At the r2SCAN ΔSCF on r2SCAN+rVV10 geometries level, a surface Ti atom (bonded to 5 N, and to O of the adsorbate; 0.1 Å below the adsorbate-free surface's top heavy atom; one of 2 alike) beside intact adsorbed MeSO3H on bare, unpassivated (100) TiN (coverage 0.86 per nm²) (remark: its lab check passed, but had no case like this; at best metastable, as a reacted form is lower) shows a XPS chemical shift of Ti 2p3/2 from the substrate component of 0.06 eV, an initial-state contribution to the substrate-referenced titanium 2p3/2 binding-energy shift of 0.13 eV and a Ti 2p3/2 final-state shift vs. the substrate line of -0.07 eV.
At the optB88-vdW//r2SCAN+rVV10 level, the reaction O-H* + HfCp(OMe)3 → O-Hf(OMe)3* + CpH (HfCp(OMe)3 = (cyclopentadienyl)trimethoxohafnium) on a-SiO2 (4.1 OH/nm²) (1.45 nm² cell) (remark: r2SCAN+rVV10 missed its lab check on barriers; one patch of a glass that a learned potential made; the adsorbed and transition states count from slightly different forms of the surface; the reference surface relaxed to a lower form; the slab has a lower form) shows an activation energy from the adsorbed state of 1.23 eV.